the product complex of the gas-phase abstraction WF6 + GeH3 → WF5 + GeH3F, doublet
functional: ωB97X-D3(BJ)
W–F separation for the bond that undergoes scission in the reaction: 2.16 angstrom
Mayer bond order for the tungsten–fluorine bond that undergoes cleavage in the reaction: 0.31
Ge–F distance (bond formed in the reaction): 1.83 angstrom
MBO of the Ge–F bond that forms in the reaction: 0.63

exchange reaction WH(O)F<sub>3</sub>(g) + BH<sub>3</sub>(g) → WH<sub>2</sub>(O)F<sub>2</sub>(g) + BH<sub>2</sub>F(g)
functional: ωB97X-D3(BJ)
reacting W-F bond length in reactant 1: 1.85 angstrom
W–F Mayer bond order in the first reactant (reacting bond): 1.03
Hirshfeld stockholder charge of the first reactant's tungsten atom: 0.90 e
r(B-H) for the reacting bond of reactant 2: 1.20 angstrom
Mayer bond index for the B-H bond that reacts in the second reactant: 0.98
Hirshfeld atomic charge q(B) in the second reactant: 0.18 e

first-order saddle point on the gas-phase ligand-exchange pathway from WOF<sub>4</sub> + Al(C<sub>2</sub>H<sub>5</sub>)<sub>3</sub> to WO(C<sub>2</sub>H<sub>5</sub>)F<sub>3</sub> + Al(C<sub>2</sub>H<sub>5</sub>)<sub>2</sub>F, singlet path, step 1 of 2
functional: ωB97X-D3(BJ)
W–F separation for the bond that undergoes scission in the reaction: 1.93 angstrom
Mayer bond order for the tungsten–fluorine bond that undergoes cleavage in the reaction: 0.70
Al–C separation for the bond that undergoes scission in the reaction: 1.99 angstrom
Mayer bond order for the aluminum–carbon bond that undergoes cleavage in the reaction: 0.95
W–C distance (bond formed in the reaction): 3.35 angstrom
MBO of the W–C bond that forms in the reaction: 0.08